DFT results

1. amorphous indium zinc oxide with an atomic In:Zn ratio of 1:5, Zn atom (bonded to 4 O at 1.93 to 2.06 Å) (the higher in coupling of 2 such), defect-free, quenched sample 4: LAK on r²SCAN geometries (remark: such values missed their lab check; a learned potential made the glass) C_Q(⁶⁷Zn) 17.7 MHz
2. cubic Y2O3, O–H complex (O_i–H_i), charge 0, spin 1/2, about C1 symmetry, nucleus: Y with 7 O at 2.25 to 2.38 Å, 2.26 Å from the atom with the most spin: DD-PBE0 on HSE06 geometries (remark: this charge is never the stable one; the isotropic part lacks core polarization) ⁸⁹Y isotropic hyperfine coupling constant 8.52 MHz, axial component b of the ⁸⁹Y hyperfine tensor (where A∥ = a + 2b) -0.48 MHz
3. amorphous gallium zinc oxide with an atomic Ga:Zn ratio of 5:1, Ga atom (bonded to 4 O; 3.37 Å from the defect) at an O vacancy (charge +2; the missing O was bonded to 3 Ga; nearest metals Ga at 1.9 Å, Ga at 2.6 Å, Ga at 2.8 Å, Ga at 3.0 Å and Ga at 3.0 Å): DFT-r2SCAN (remark: such values missed their lab check; a learned potential made the glass; includes a lasting rearrangement of the glass) ⁷¹Ga quadrupole coupling constant (C_Q) -14.3 MHz, electric-field-gradient (EFG) asymmetry η 0.68
4. α-quartz SiO2(10-10) with 7.6 vicinal silanols per nm², gain peak (mostly the umbrella of CH3 bonded to Si) in the infrared difference spectrum (after less before, reacting groups only, field normal to the surface, 20 cm-1 line width) of the step O-H* + SiMe3(NMe2) → O-SiMe3* + HNMe2, 1.3 nm² cell: r²SCAN+rVV10 (remark: not checked against measurements; the product may have lower forms) IR band strength gained per cell, quoted for a single line with the same peak height 16 km/mol
5. a-HfAl2O5, one N2 molecule, at one cell's bottleneck, in a ring of 3 Al, 1 Hf and 4 O atoms, centred 1.99 Å from the nearest atom of the undisturbed glass, closest contact N to O 2.11 Å, at the transition state: r²SCAN+rVV10 (remark: a learned potential made the glass; bonds of the glass change; for the intact gas, which may also react with the glass; the gas is partly an ion, which semilocal DFT favours; a lower path may be missing) ω_harm of the guest (highest mode, fixed host) 2160 cm-1, harmonic vibrational frequency of the guest's 2nd highest mode with the glass atoms frozen 500 cm-1, 3rd largest harmonic wavenumber of the guest species with the host immobilized 430 cm-1, 4th highest harmonic eigenfrequency of the guest with the glass immobilised 400 cm-1, 5th highest harmonic eigenfrequency of the guest with the glass immobilised 320 cm-1
6. alpha-Al2O3, Zn–Y complex (Zn_Al–Y_Al), charge 0, spin 1/2, about C1 symmetry, nucleus: Al with 6 O at 1.82 to 1.98 Å, 1.98 Å from the atom with the most spin: PBEsol on HSE06 geometries (remark: the isotropic part lacks core polarization) ²⁷Al isotropic hyperfine coupling constant -11.1 MHz, axial part b of the aluminum-27 hyperfine interaction (A∥ = A_iso + 2b) 0.52 MHz
7. C solute at the Σ9 (114)[1-10] STGB in fcc Ir, interstitial, 3.19 solute atoms per nm²: LAK + Landauer transport (remark: the same calculation in r2SCAN missed its lab check on pure metals' clean boundaries; a lower structure may exist; may not be converged) added area-specific resistance vs. the undoped boundary 0.082 fΩ m², AR 0.652 fΩ m², average reflection probability R 56.8 %, Landauer conductance per unit area 0.8719 ×10¹⁵ S/m²
8. entrance-channel complex of gas-phase protonolysis, MoO2F2 + (CH3)2NNH2 → MoO2(CH3N(CH3)NH)F + HF, singlet: PBE0-D3(BJ)//ωB97X-D3(BJ) (remark: not checked against measurements) ΔH_298 with respect to the isolated reactants -99.7 kJ/mol